DFT results

crystal & symmetry & case & theory & result \\
\hline
Hf$_{3}$Ge$_{2}$SiN$_{8}$ & R3m & - & WC & density of states within about 0.4 eV of the Fermi level 0.125 states/eV per atom \\
Au$_{3}$AgIn$_{3}$Sb$_{2}$ & C222$_{1}$ & - & hybrid DFT (HSE06) & density of states within about 0.4 eV of the Fermi level 0.300 states/eV per atom \\
AgGaSeSO8 & C2/m & C2/m order with 0% unlike pairs & DFT (PBEsol) & volume 13.0 Å³/atom \\
InScB2N4 & I-42m & - & DFT (PBEsol) & lowest optical phonon at the zone centre (negative if imaginary) 209.5 cm⁻¹; mean electronic relative permittivity 7.950; long-wavelength refractive index (mean over directions) 2.820; birefringence (extraordinary less ordinary index) 0.449 \\